DFT results

FeBe3 (P4/mmm), +1.6% uniaxial strain along [110], other dimensions held | PBEsol (remark: not the ground state) | average nearest-neighbor distance ⟨dNN⟩: 2.251 Å | distance from iron to the closest atom in its first coordination shell: 2.251 Å | longest Fe–X distance (X = first-shell neighbor): 2.287 Å
rhombohedral Al5P3As2 (No. 160), (0001) plane strained biaxially by +2.4%, remaining dimensions unchanged | r2SCAN | average nearest-neighbor distance ⟨dNN⟩: 2.414 Å | distance from arsenic to the closest atom in its first coordination shell: 2.468 Å | longest As–X distance (X = first-shell neighbor): 2.475 Å
orthorhombic Ca2GeO4 (No. 70), keeping the Sr2GeO4 lattice | r2SCAN | average nearest-neighbor distance ⟨dNN⟩: 1.987 Å | average distance from the Ca site to its 6 nearest neighbors: 2.522 Å
tetragonal PtW2 (No. 140), keeping the W2Co lattice | r2SCAN | average nearest-neighbor distance ⟨dNN⟩: 2.396 Å | average distance from the Pt site to its 10 nearest neighbors: 2.532 Å
triclinic Ge2SSe3 (No. 2), keeping the Hf2SSe3 lattice | r²SCAN+rVV10 | average nearest-neighbor distance ⟨dNN⟩: 2.536 Å | average distance from the Ge site to its 6 nearest neighbors: 2.578 Å
trigonal Al6P3AsSb2 (No. 156), +1% uniaxial deformation along [0001], cell otherwise fixed | r2SCAN | average nearest-neighbor distance ⟨dNN⟩: 2.459 Å | distance from antimony to the closest atom in its first coordination shell: 2.578 Å | longest Sb–X distance (X = first-shell neighbor): 2.683 Å
rhombohedral GaInAs2 (No. 160), keeping the InGaP2 lattice | r2SCAN | average nearest-neighbor distance ⟨dNN⟩: 2.430 Å | average distance from the As site to its 4 nearest neighbors: 2.464 Å
rhombohedral MgGeN2 (No. 166), (10-10) plane strained biaxially by -3%, remaining dimensions unchanged | r2SCAN | average nearest-neighbor distance ⟨dNN⟩: 2.025 Å | distance from magnesium to the closest atom in its first coordination shell: 2.129 Å | longest Mg–X distance (X = first-shell neighbor): 2.146 Å